[r2SCAN+D4] rhombohedral Cl2SSr2 (space group R-3m): heat of formation = -2.68 eV/atom
[rSCAN] orthorhombic PtRh (space group Pmmn): heat of formation = -0.02 eV/atom